First-principles data

We ran r2SCAN on GaN in P6₃mc, no. 186 (wurtzite phase, under uniaxial compressive stress in the [21̄1̄0] direction) (remark: on a k-mesh that may miss the band edges) and found that its calculated E_gap (compressive strain = 10%) is 1.70 eV, its calculated E_gap (compressive strain = 12%) is 1.47 eV and its calculated E_gap (compressive strain = 14%) is 1.21 eV. We ran r2SCAN on AlAs in F4̄3m, no. 216 (fully relaxed (111)[112̄] shear deformation) (remark: on a coarse k-mesh that may miss the band edges) and found that its band-gap energy at the highest point of the r2SCAN stress–strain curve is 0.00 eV. When InSb in F4̄3m, no. 216 ([111] tensile deformation with full transverse and shear relaxation) is calculated with r2SCAN (remark: on a k-mesh that may miss the band edges), the calculated band gap at 0% tensile strain is 0.00 eV, the calculated band gap at 1% tensile strain is 0.00 eV, the calculated band gap at 2.5% tensile strain is 0.00 eV, the calculated band gap at 5% tensile strain is 0.00 eV, the calculated band gap at 7.5% tensile strain is 0.00 eV and the calculated band gap at 10% tensile strain is 0.00 eV. When (110) cleavage through a layer of interstitial H in GaAs in F4̄3m, no. 216 (8.8 H/nm² (2 per primitive 2D cell) in the cleavage plane, charge-neutral cell, interlayer spacing of 2.00 Å at the cut, both faces terminated by Ga and As) is calculated with r2SCAN (remark: the guests' form in the crystal is probably only metastable; on a k-mesh that may miss the band edges), the calculated Eg with the two halves rigidly pulled apart by 0.25 Å is 0.82 eV, the calculated Eg with the two halves rigidly pulled apart by 0.45 Å is 0.73 eV, the calculated Eg with the two halves rigidly pulled apart by 0.6 Å is 0.68 eV, the calculated Eg with the two halves rigidly pulled apart by 0.65 Å is 0.66 eV, the calculated Eg with the two halves rigidly pulled apart by 0.9 Å is 0.59 eV and the calculated Eg with the two halves rigidly pulled apart by 1.4 Å is 0.38 eV. When a periodically ordered alloy containing 1 Y_Al per 4 Al lattice sites in AlN in P6₃mc, no. 186 (wurtzite, charge-neutral Al₃YN₄ supercell, space group P3m1, Y occupying entire (0001) planes, uniaxial tension along [0001], other stress components relaxed) is calculated with HSE06 on r²SCAN geometries (remark: on a coarse k-mesh that may miss the band edges), the energy gap Eg at the strain where the r2SCAN stress is largest (top of the filled states to bottom of the empty states, vanishing if the solute adds free electrons or holes) is 2.58 eV. When the Σ51 (551)[1-10] symmetric tilt grain boundary in rock-salt MgO is calculated with PBEsol (remark: from thin grains and few k-points, so it can be tenths of an eV off; a lower structure may exist), the calculated electronic band gap is 3.29 eV. When SiC in P6₃mc, no. 186 (4H, tensile loading ∥ [101̄1], uniaxial stress state) is calculated with r2SCAN (remark: on a coarse k-mesh that may miss the band edges), the band-gap energy at the highest point of the r2SCAN stress–strain curve is 0.61 eV. We ran HSE06 on r²SCAN geometries on InP in F-43m (in compression along [111], other stresses relaxed) (remark: on a coarse k-mesh that may miss the band edges) and found that its band-gap energy at the highest point of the r2SCAN stress–strain curve is 0.00 eV. We ran r2SCAN on the Σ3 (221̄)/(001) asymmetric tilt boundary with a [11̄0] tilt axis in diamond-structured Ge (remark: from thin grains and few k-points, so it can be tenths of an eV off; the two grains' band edges are offset, which narrows the gap) and found that its calculated electronic band gap is 0.07 eV. We ran r²SCAN+rVV10 on (0001) cleavage of WSe₂ in P6₃/mmc, no. 194 (2H polytype, cleavage across the 3.25 Å gap between adjacent Se planes) (remark: on a k-mesh that may miss the band edges) and found that its calculated Eg with the two halves rigidly pulled apart by 1.05 Å is 1.21 eV, its calculated Eg with the two halves rigidly pulled apart by 1.4 Å is 1.22 eV, its calculated Eg with the two halves rigidly pulled apart by 1.9 Å is 1.23 eV, its calculated Eg with the two halves rigidly pulled apart by 2.6 Å is 1.24 eV and its calculated Eg with the two halves rigidly pulled apart by 3.6 Å is 1.25 eV. We ran r2SCAN on (211) cleavage of NaCl in Fm3̄m, no. 225 (sodium and chlorine in the top layer of each fracture surface, split between planes spaced 1.14 Å apart) (remark: on a k-mesh that may miss the band edges) and found that its calculated bandgap after rigid cleavage with the two halves far apart is 2.58 eV. When a free-standing 0.44 nm diameter [010] nanowire of TiSi2 in Fddd (with a the shortest axis and c the longest, 9 atoms per repeat, as Ti3Si6) is calculated with PBEsol on rescaled r²SCAN geometries (remark: partly reconstructed from the ideal cut), the calculated band gap energy Eg is 0.31 eV. In the lab, undoped TiSi2 (face-centred orthorhombic, Fddd) shows a band gap of 0 eV (a metal, no gap). When the [11̄0](221) symmetrical tilt boundary in rutile-type TiO₂ is calculated with r2SCAN (remark: from thin grains and few k-points, so it can be tenths of an eV off; the two grains' band edges are offset, which narrows the gap; may depend on the cell's size), the calculated electronic band gap is 2.31 eV. We ran r2SCAN on a periodically ordered alloy containing 1 Sb_Si per 16 Si lattice sites in Si in Fd3̄m, no. 227 (cell formula Si₁₅Sb, SG F4̄3m, charge 0, tensile axis [111], other σij = 0) (remark: on a coarse k-mesh that may miss the band edges) and found that its energy gap Eg at the strain where the r2SCAN stress is largest (top of the filled states to bottom of the empty states, vanishing if the solute adds free electrons or holes) is 0.00 eV. When Al₂O₃ in R3̄c, no. 167 (corundum lattice, sheared along [11̄00] on the (0001) plane, remaining stresses kept at zero) is calculated with HSE06 on r²SCAN geometries (remark: on a coarse k-mesh that may miss the band edges), the band-gap energy at the highest point of the r2SCAN stress–strain curve is 7.20 eV. When an isolated [101̄0] nanowire with a diameter of 0.65 nm, made of WC in P6̄m2, no. 187 (wire stoichiometry W₈C₈, 16 atoms in the 1D unit cell) is calculated with PBEsol + non-self-consistent spin-orbit coupling on rescaled r²SCAN geometries (remark: functionals differ widely on its moments), the calculated band gap energy Eg is 0.25 eV. Experimentally, undoped WC (P-6m2) has a band gap of 0 eV (a metal, no gap).